{"formula": "amorphous InGaZnO4 of low density (5.53 g/cm³)", "case": "O atom (of a hydroxyl; neighbours Ga at 1.90 Å (which has 4 O), Ga at 2.06 Å (5 O); H at 1.002 Å; 1.0 Å from the defect) at an O vacancy holding two H (charge +2; as one H on metal and a hydroxyl; the missing O was bonded to 1 Ga and 2 Zn; nearest metals Ga at 2.1 Å, Zn at 2.2 Å, Zn at 2.5 Å, Zn at 3.3 Å and Ga at 3.9 Å)", "xc": "r²SCAN", "remark": "not checked against measurements; a learned potential made the glass; without the cell's charged background, about 0.2 eV higher per unit of positive charge; with the core hole its sign may differ", "initial-state contribution to the O 1s binding energy shift from the average over O atoms in the defect-free film [eV]": 1.21, "O 1s binding energy shift in the initial-state approximation, relative to the same atom without the defect [eV]": 1.36}